wurtzite GaN, Ag<sub>Ga</sub> defect, net magnetization 2 μB (q = 0), 1 μB (q = -1); HSE06 (remark: from an extrapolated curve; such barriers missed their lab check, and real ones can be far lower); classical barrier to electron trapping by the defect in charge state 0, from configuration-coordinate curves 1.43 eV; height of the crossing point above the initial-state minimum in the configuration coordinate diagram, hole capture at q = -1 0.50 eV
gaseous Ru(OSiH2OSiH2OH)Cp(CO)2; ωB97X-D3(BJ); dipole moment 6.19 D
amorphous InGaZnO_x (In/Ga/Zn molar ratio 1/1/2), O atom (bonded to 2 In and 1 Ga; 3.22 Å from the defect) at an O vacancy holding one H (charge -1; as H on metal; the missing O was bonded to 1 In, 1 Ga and 2 Zn; nearest metals Zn at 1.9 Å, Zn at 1.9 Å, In at 2.5 Å, Ga at 2.9 Å and In at 3.4 Å); r2SCAN (remark: not checked against measurements; a learned potential made the glass; it may ionize in a larger cell; metals trap two of the electrons, and in HSE06 such forms are almost never as stable as charge +1; includes a lasting rearrangement of the glass; without the cell's charged background, about 0.2 eV higher per unit of positive charge; with the core hole its sign may differ); initial-state oxygen 1s core-electron binding energy minus its mean value in the film without defects 0.16 eV; initial-state oxygen 1s core-electron binding energy minus that of the same atom without the defect 0.05 eV
gaseous BFCl, name: chlorofluoroboron; ωB97M-V//ωB97X-D3(BJ) (remark: not checked against measurements); vertical ionization potential 9.33 eV; vertical EA 0.82 eV; adiabatic electron affinity EA_ad 1.47 eV; anion vertical electron detachment energy (VEDE) 2.39 eV
amorphous InGaZnO4 (cooled at 270 K/ps), O atom (bonded to 2 Ga and 1 Zn at 1.84 to 2.03 Å), defect-free, quenched sample 6; r²SCAN with semicore states (remark: such values missed their lab check; a learned potential made the glass); NQCC C_Q for ¹⁷O 5.34 MHz
[CeCl₂(H₂O)₆]2+ in water, tetragonal antiprism in the singlet state; B3LYP-D4/C-PCM with 12 explicit outer waters; mean Ce–Cl bond distance 2.654 Å; mean cerium–oxygen distance for inner-sphere water ligands 2.455 Å; total number of HBs donated to the outer solvating waters 11; count of accepted hydrogen bonds from outer-sphere water 2
Fe-substituted polar orthorhombic ZrO<sub>2</sub> with Fe on 12.5% of cation sites and 3.12% of the O sites vacant to compensate it, fully relaxed Zr<sub>28</sub>Fe<sub>4</sub>O<sub>62</sub> supercell, one special quasi-random structure; PBEsol (remark: not checked against measurements); mean electronic dielectric constant 5.77
baddeleyite-type HfO<sub>2</sub>, F<sub>O</sub>–N<sub>O</sub> complex, charge +1, spin 1/2, on the O site with 3 Hf at a mean 2.08 Å and the O site with 3 Hf at a mean 2.08 Å, about C1 symmetry, nucleus: Hf with 6 O at 2.04 to 2.23 Å and 1 N at 2.12 Å, 2.12 Å from the atom with the most spin; DD-PBE0 on HSE06 geometries (remark: this charge is never the stable one); Voronoi atomic spin population ρ -0.003 electrons
H2 adsorbed on bare Ge(100), with buckled dimers (p(2×2)), coverage 0.78 per nm², intact; rev-vdW-DF2//r²SCAN+rVV10 (remark: the same calculation in r2SCAN+rVV10 missed its lab check); binding energy to the surface (negative if bound) -0.06 eV
amorphous Al<sub>2</sub>O<sub>3</sub> surface bearing 7.2 OH groups per nm², reaction Ru(tmm)(CO)3 → Ru(tmm)(CO)2* + CO (Ru(tmm)(CO)3 = tricarbonyl(trimethylenemethane)ruthenium), 1.11 nm² surface unit cell, gas-phase pressure of 10 Pa; transition-state theory on HSE06-D3(BJ)//r²SCAN+rVV10 (remark: r2SCAN+rVV10 missed its lab check on sticking probabilities; a lower path may exist; one patch of a glass that a learned potential made; the slab has a lower form); activation energy for reaction out of the adsorbed state from the Arrhenius equation at 250 °C 1.57 eV; base-10 logarithm of the unimolecular rate constant from the adsorbed state in s⁻¹ at 250 °C -1.9; log10(k<sub>rev</sub>/s⁻¹) at 250 °C 6.5; log10 of the reaction probability per surface collision at 250 °C -12.3
clean Rh(111) surface, S atom (in C2H5S; bonded to C, and to 3 Rh of the surface) of reacted EtSH (split into C2H5S (on Rh) and H (on Rh)), coverage 1.01 × 10¹⁴ cm⁻²; r²SCAN on r²SCAN+rVV10 geometries (remark: other products may be lower); Q<sub>Bader</sub> of S (ground state) -0.16 e; Bader charge of S with the core hole (hole charge included) -0.28 e; core-hole-induced increase in the adsorbate's Bader electron count (overestimates CT) 0.98
clean RuAl(110), S atom (bonded to 2 O, and to 2 Ru of the surface) of intact adsorbed SO2, coverage 1.00 × 10¹⁴ cm⁻²; PBEsol ΔSCF on r²SCAN+rVV10 geometries (remark: its lab check passed, but had no case like this); S 2p3/2 core-level binding energy relative to E<sub>F</sub> (calibrated against one experimental peak) 164.90 eV